Computed values

YSiGe (P2/c, monoclinic) (2/2 SL) was studied in HSE12s, where its calculated Eg equals 0.00 eV.
Within HISS, Y4AlGaSn4 (Pmmm) (1 + 1 superlattice) is found to have a calculated Eg of 0.00 eV.
Cu2AlGaS4 (I-4, tetragonal) (1/1 SL) was studied in mBJ, where its calculated Eg equals 1.98 eV.
Mg2Zn2Cd2S4TeSe (Cm, monoclinic) (1/1 SL) was studied in HSE, where its calculated Eg equals 1.79 eV.
Within HSE12s, AlB2 (P6/mmm) is found to have a calculated Eg of 0.00 eV.
Within r2SCAN+D3(BJ), PbCdSTe (R3m, rhombohedral) is found to have a calculated Eg of 0.84 eV.
MoFePt2 (P4/mmm, tetragonal) was studied in HSE, where its calculated Eg equals 0.00 eV.
Within HSE, SrAgBi (P6_3mc, hexagonal) is found to have a calculated Eg of 0.00 eV.
Sc2Pt2Pd2ZnCd (P-4m2) (1 + 1 superlattice) was studied in vdW-DF-cx, where its calculated Eg equals 0.00 eV.
BaRh3Pb2 (P6/mmm, hexagonal) was studied in HSE, where its calculated Eg equals 0.00 eV.
Within HSE, PdAu2Se (Cmcm, orthorhombic) is found to have a calculated Eg of 0.00 eV.
In the lab, SnSb (phase not stated) shows a band gap of 0 eV (a metal, no gap). Within HSE, SnSb (Pmma, orthorhombic) (3/3 SL) is found to have a calculated Eg of 0.00 eV.
Within HSE, CdGeN2 (I-42d, tetragonal) is found to have a calculated Eg of 2.11 eV.
La2ZrTiGe2 (P-4m2, tetragonal) was studied in r²SCAN, where its calculated Eg equals 0.00 eV.
Sc3Bi2Te (P-3m1, trigonal) was studied in HSE, where its calculated Eg equals 0.00 eV.
Measurements on AgInS2 (I-42d) find a band gap of 1.9 eV (chalcopyrite). Within HSE, tetragonal AgInS2 is found to have a calculated Eg of 1.55 eV.